Q: What does r2SCAN with semicore states give for a Zn atom (bonded to 5 O at 1.91 to 2.29 Å) in amorphous In-Ga-Zn oxide (In:Ga:Zn = 1:4:1) (defect-free, quenched sample 3) (remark: such values missed their lab check; a learned potential made the glass)?
A: The ⁶⁷Zn quadrupole coupling constant (C_Q) is 17.7 MHz.

Task: estimate the LAK on r2SCAN geometries result for a Zn atom (bonded to 4 O; 3.64 Å from the defect) at an O vacancy (charge +2; the missing O was bonded to 4 In; nearest metals In at 2.3 Å, In at 2.4 Å, In at 2.4 Å, Zn at 2.8 Å and In at 3.3 Å) in amorphous mixed oxide of indium, gallium and zinc in the atomic proportions 1:1:2 (remark: such values missed their lab check; a learned potential made the glass; includes a lasting rearrangement of the glass).
Answer: ⁶⁷Zn quadrupole coupling constant (C_Q) 26.2 MHz

Task: estimate the LAK on r2SCAN geometries result for a Zn atom (bonded to 4 O; 3.89 Å from the defect) at interstitial H (charge -1; as H on metal; nearest metals Zn at 1.6 Å, Zn at 1.8 Å, Ga at 3.1 Å, Ga at 3.2 Å and Zn at 3.3 Å) in Ga-Zn-O in the amorphous phase (Ga:Zn at. ratio 1:1) (remark: such values missed their lab check; a learned potential made the glass; usually not the lowest form at this charge; the sign means little, as η is near 1).
Answer: ⁶⁷Zn quadrupole coupling constant (C_Q) -28.7 MHz

Q: What does LAK on r2SCAN geometries give for a Zn atom (bonded to 4 O; 2.54 Å from the defect) at interstitial H (charge -1; as a hydroxyl; nearest metals Zn at 2.2 Å, Zn at 2.4 Å, Zn at 2.5 Å, Zn at 2.5 Å and Zn at 2.6 Å) in In-Zn-O in the amorphous phase (In:Zn at. ratio 1:2) (remark: such values missed their lab check; a learned potential made the glass; it may ionize in a larger cell; metals trap two of the electrons, and in HSE06 such forms are almost never as stable as charge +1; includes a lasting rearrangement of the glass)?
A: The ⁶⁷Zn quadrupole coupling constant (C_Q) is 19.8 MHz.

Task: estimate the HSE06 on r2SCAN geometries result for a Zn atom (bonded to 4 O; 2.76 Å from the defect) at an O vacancy (charge +2; the missing O was bonded to 4 Zn; nearest metals Zn at 2.1 Å, Zn at 2.6 Å, Zn at 2.7 Å, Zn at 2.8 Å and Zn at 3.4 Å) in Ga-Zn-O in the amorphous phase (Ga:Zn at. ratio 1:5) (remark: such values missed their lab check; a learned potential made the glass).
Answer: ⁶⁷Zn quadrupole coupling constant (C_Q) 41.6 MHz

Q: What does LAK on r2SCAN geometries give for a Zn atom (bonded to 4 O at 1.88 to 2.21 Å) in amorphous Ga-Zn oxide (Ga:Zn = 1:2) (defect-free, quenched sample 5) (remark: such values missed their lab check; a learned potential made the glass)?
A: The ⁶⁷Zn quadrupole coupling constant (C_Q) is 32.5 MHz.

Q: What does r2SCAN with semicore states give for a Zn atom (bonded to 4 O at 1.96 to 2.02 Å) in amorphous mixed oxide of indium, gallium and zinc in the atomic proportions 1:3:6 (sample 6, generated by quenching, no defect introduced) (remark: such values missed their lab check; a learned potential made the glass)?
A: The ⁶⁷Zn quadrupole coupling constant (C_Q) is 24.2 MHz.

Q: What does r²SCAN give for a Zn atom (bonded to 4 O; 3.80 Å from the defect) at two interstitial H from a split H2 (charge 0; as one H on metal and a hydroxyl; the metals nearest to either H are Zn at 1.7 Å, Zn at 1.8 Å, Zn at 2.2 Å, In at 2.6 Å and In at 2.8 Å) in amorphous mixed oxide of indium, gallium and zinc in the atomic proportions 2:1:3 (remark: such values missed their lab check; a learned potential made the glass)?
A: The ⁶⁷Zn quadrupole coupling constant (C_Q) is 23.7 MHz and the asymmetry parameter η of the electric field gradient tensor is 0.72.

Task: estimate the LAK on r2SCAN geometries result for a Zn atom (bonded to 4 O; 3.53 Å from the defect) at interstitial H (charge +1; as a hydroxyl; nearest metals Zn at 2.3 Å, Zn at 2.4 Å, In at 2.7 Å, Zn at 2.9 Å and Zn at 3.2 Å) in In-Zn-O in the amorphous phase (In:Zn at. ratio 1:3) (remark: such values missed their lab check; a learned potential made the glass; includes a lasting rearrangement of the glass).
Answer: ⁶⁷Zn quadrupole coupling constant (C_Q) 19.0 MHz

Q: What does LAK on r2SCAN geometries give for a Zn atom (neighbours O at 1.98, 2.02 and 2.07 Å; H at 1.67 Å; nearest metal Zn at 2.66 Å; 1.67 Å from the defect) at interstitial H (charge -1; as H on metal; nearest metals Zn at 1.7 Å, Zn at 1.7 Å, In at 3.2 Å, In at 3.2 Å and Zn at 3.5 Å) in amorphous mixed oxide of indium, gallium and zinc in the atomic proportions 2:1:2 (remark: such values missed their lab check; a learned potential made the glass; usually not the lowest form at this charge)?
A: The ⁶⁷Zn quadrupole coupling constant (C_Q) is -12.9 MHz and the asymmetry parameter η of the electric field gradient tensor is 0.69.

Task: estimate the LAK on r2SCAN geometries result for a Zn atom (bonded to 4 O at 2.00 to 2.08 Å) in amorphous mixed oxide of indium, gallium and zinc in the atomic proportions 3:1:1 (sample 7, generated by quenching, no defect introduced) (remark: such values missed their lab check; a learned potential made the glass).
Answer: ⁶⁷Zn quadrupole coupling constant (C_Q) 20.0 MHz

Task: estimate the LAK on r2SCAN geometries result for a Zn atom (bonded to 4 O; to 5 O without the defect; 2.33 Å from the defect) at interstitial H (charge -1; as a hydroxyl; nearest metals Zn at 2.3 Å, In at 2.5 Å, In at 2.7 Å, In at 2.8 Å and In at 2.9 Å) in amorphous In-Zn oxide (In:Zn = 2:1) (remark: such values missed their lab check; a learned potential made the glass; it may ionize in a larger cell; metals trap two of the electrons, and in HSE06 such forms are almost never as stable as charge +1).
Answer: ⁶⁷Zn quadrupole coupling constant (C_Q) 26.7 MHz

Q: What does r²SCAN give for a Zn atom (bonded to 4 O; 3.35 Å from the defect) at an O vacancy holding one H (charge -1; as H on metal; the missing O was bonded to 3 Ga; nearest metals Ga at 1.5 Å, Ga at 1.5 Å, Ga at 1.8 Å, Ga at 3.3 Å and Ga at 3.5 Å) in Ga-Zn-O in the amorphous phase (Ga:Zn at. ratio 5:1) (remark: such values missed their lab check; a learned potential made the glass; metals trap two of the electrons)?
A: The ⁶⁷Zn quadrupole coupling constant (C_Q) is 13.2 MHz and the asymmetry parameter η of the electric field gradient tensor is 0.65.

Q: What does LAK on r2SCAN geometries give for a Zn atom (bonded to 4 O; 3.83 Å from the defect) at an O vacancy (charge +2; the missing O was bonded to 2 In and 2 Zn; nearest metals Zn at 2.0 Å, In at 2.4 Å, Zn at 2.6 Å, In at 2.9 Å and Zn at 3.3 Å) in In-Zn-O in the amorphous phase (In:Zn at. ratio 1:5) (remark: such values missed their lab check; a learned potential made the glass)?
A: The ⁶⁷Zn quadrupole coupling constant (C_Q) is 21.0 MHz.

Q: What does LAK on r2SCAN geometries give for a Zn atom (bonded to 5 O at 2.00 to 2.13 Å) in amorphous mixed oxide of indium, gallium and zinc in the atomic proportions 4:1:1 (sample 7, generated by quenching, no defect introduced) (remark: such values missed their lab check; a learned potential made the glass)?
A: The ⁶⁷Zn quadrupole coupling constant (C_Q) is -11.2 MHz.

Task: estimate the LAK on r2SCAN geometries result for a Zn atom (bonded to 3 O and 1 H; to 5 O without the defect; 1.91 Å from the defect) at an O vacancy holding one H (charge +1; as H on metal; the missing O was bonded to 2 Ga and 2 Zn; nearest metals Ga at 2.2 Å, Zn at 2.4 Å, Ga at 2.4 Å, Zn at 2.6 Å and Ga at 3.5 Å) in amorphous Ga-Zn oxide (Ga:Zn = 2:1) (remark: such values missed their lab check; a learned potential made the glass).
Answer: ⁶⁷Zn quadrupole coupling constant (C_Q) 28.9 MHz

Q: What does LAK on r2SCAN geometries give for a Zn atom (bonded to 4 O at 1.92 to 2.01 Å) in amorphous mixed oxide of indium, gallium and zinc in the atomic proportions 5:1:6 (sample 6, generated by quenching, no defect introduced) (remark: such values missed their lab check; a learned potential made the glass)?
A: The ⁶⁷Zn quadrupole coupling constant (C_Q) is 30.0 MHz.

Task: estimate the r2SCAN with semicore states result for a Zn atom (bonded to 4 O at 1.96 to 2.04 Å) in In-Zn-O in the amorphous phase (In:Zn at. ratio 1:1) (sample 6, generated by quenching, no defect introduced) (remark: such values missed their lab check; a learned potential made the glass).
Answer: ⁶⁷Zn quadrupole coupling constant (C_Q) 15.8 MHz

Q: What does LAK on r2SCAN geometries give for a Zn atom (with a share of the trapped electrons; neighbours O at 2.06 and 2.08 Å; nearest metal Zn at 2.53 Å; 1.34 Å from the defect) at an O vacancy with one H 3.4 Å away (charge -1; as H on metal; the missing O was bonded to 2 Ga and 2 Zn; the metals nearest to the vacant site are Zn at 1.3 Å, Zn at 1.6 Å, Ga at 2.3 Å, In at 2.8 Å and Ga at 3.2 Å) in amorphous InGaZnO4 cooled from the melt at 3 K/ps (remark: such values missed their lab check; a learned potential made the glass; it may ionize in a larger cell; metals trap two of the electrons, and in HSE06 such forms are almost never as stable as charge +1; the sign means little, as η is near 1)?
A: The ⁶⁷Zn quadrupole coupling constant (C_Q) is 23.5 MHz and the asymmetry parameter η of the electric field gradient tensor is 0.96.

Q: What does r2SCAN with semicore states give for a Zn atom (bonded to 4 O at 1.93 to 1.97 Å) in amorphous mixed oxide of indium, gallium and zinc in the atomic proportions 1:2:1 (sample 6, generated by quenching, no defect introduced) (remark: such values missed their lab check; a learned potential made the glass)?
A: The ⁶⁷Zn quadrupole coupling constant (C_Q) is 13.6 MHz.

Q: What does LAK on r2SCAN geometries give for a Zn atom (bonded to 4 O; 3.31 Å from the defect) at an O vacancy holding two H (charge +2; as one H on metal and a hydroxyl; the missing O was bonded to 2 In and 2 Zn; nearest metals In at 1.9 Å, Zn at 2.1 Å, Zn at 2.2 Å, In at 2.6 Å and Zn at 3.7 Å) in amorphous mixed oxide of indium, gallium and zinc in the atomic proportions 5:1:3 (remark: such values missed their lab check; a learned potential made the glass; the sign means little, as η is near 1)?
A: The ⁶⁷Zn quadrupole coupling constant (C_Q) is 22.9 MHz.

Q: What does LAK on r2SCAN geometries give for a Zn atom (neighbours O at 2.00, 2.02 and 2.03 Å; H at 1.64 Å; nearest metal Zn at 2.86 Å; 1.64 Å from the defect) at interstitial H (charge -1; as H on metal; nearest metals Zn at 1.6 Å, Zn at 1.8 Å, Zn at 2.7 Å, Zn at 3.0 Å and Ga at 3.1 Å) in amorphous In-Ga-Zn oxide (In:Ga:Zn = 1:1:4) (remark: such values missed their lab check; a learned potential made the glass; usually not the lowest form at this charge)?
A: The ⁶⁷Zn quadrupole coupling constant (C_Q) is -18.8 MHz and the asymmetry parameter η of the electric field gradient tensor is 0.33.